DFT results

Within hybrid DFT (HSE06), neutral Cuᵢ in Mo₂SSeTe₂ (Pm) (36-site supercell) is found to have a calculated largest Eg near the Fermi energy of 0.895 eV and a calculated electronic gap between occupied and empty levels of 0.000 eV.

Within DD-RSH-CAM, Zn6SiGe2O12 (P1) is found to have a calculated electronic band gap of 6.52 eV.

Y₂RhPd (P4/mmm) was studied in HSE03, where its DOS near EF (about ±0.4 eV) equals 0.500 states/eV per atom.

Within BLYP, Ta₃NbAs₂P₂ (Cm) (remark: doubtful: it includes the strain energy of another functional's geometry) is found to have an energy of mixing ΔE_mix (reference states: Nb₂AsP and Ta₂AsP, both in space group Cm) of 1.163 meV atom⁻¹.